compound & space group & case & method & remark & result \\
\hline
SnPtSSe$_3$ & P3m1 & Sb-for-S substitution (Sb$_{\mathrm{S}}$), sublattice concentration 1/4 & PBE+D3(BJ) & - & electronic DOS in a window of about ±0.4 eV centered on the Fermi energy 0.231 states/eV per atom \\
CrSeTe & P3m1 & - & DFT (LDA) & - & electronic DOS in a window of about ±0.4 eV centered on the Fermi energy 0.529 states/eV per atom; near-E$_F$ spin polarization 56.17 %; highest spin magnetic moment among all atomic sites 2.938 μB \\
Li2MgBi & P4/mmm & In substituting for Bi, 1 in 8 & r2SCAN+rVV10 & doubtful & electronic DOS in a window of about ±0.4 eV centered on the Fermi energy 0.276 states/eV per atom \\
AlBP$_2$ & C2/m & Ge-for-P substitution (Ge$_{\mathrm{P}}$) (next to 1 B), 6.25% Ge doping & PW91 & - & electronic DOS in a window of about ±0.4 eV centered on the Fermi energy 0.115 states/eV per atom \\
HfZr$_2$TiN$_4$ (hafnium zirconium titanium nitride) & Cmmm & - & WC & - & electronic DOS in a window of about ±0.4 eV centered on the Fermi energy 0.372 states/eV per atom \\
Cd$_3$In intermetallic & Pm$\bar{3}$m & - & DFT-PBE & - & electronic DOS in a window of about ±0.4 eV centered on the Fermi energy 0.363 states/eV per atom \\
pyrite-type NiS$_2$ & - & Cl-for-S substitution (Cl$_{\mathrm{S}}$), sublattice concentration 1/16 & DFT-PBEsol & - & electronic DOS in a window of about ±0.4 eV centered on the Fermi energy 0.686 states/eV per atom \\
briartite (Cu$_2$FeGeS$_4$) & - & Ga-for-Ge substitution (Ga$_{\mathrm{Ge}}$), sublattice concentration 1/4 & DFT-r2SCAN & - & electronic DOS in a window of about ±0.4 eV centered on the Fermi energy 0.192 states/eV per atom; near-E$_F$ spin polarization -10.31 %; net spin magnetisation per cell 15.78 μB; highest spin magnetic moment among all atomic sites 3.336 μB \\
ZrTiGe2Si2 & C2 & - & DFT-PBE & - & electronic DOS in a window of about ±0.4 eV centered on the Fermi energy 0.364 states/eV per atom \\
Hf2Al3NbC6 & C2 & - & DFT-PBE & - & electronic DOS in a window of about ±0.4 eV centered on the Fermi energy 0.411 states/eV per atom; Hf$_5$NbC$_6$–Al$_5$NbC$_6$ mixing energy (C2/m endmembers as reference) 108.1 meV atom⁻¹ \\
MoIrCuAl$_6$ intermetallic & Cm & Li-for-Cu substitution (Li$_{\mathrm{Cu}}$), sublattice concentration 1/4 & DFT-PBE & - & electronic DOS in a window of about ±0.4 eV centered on the Fermi energy 0.444 states/eV per atom \\
NbWS$_3$Se & - & freestanding sheet & DFT (LDA) & - & electronic DOS in a window of about ±0.4 eV centered on the Fermi energy 0.434 states/eV per atom \\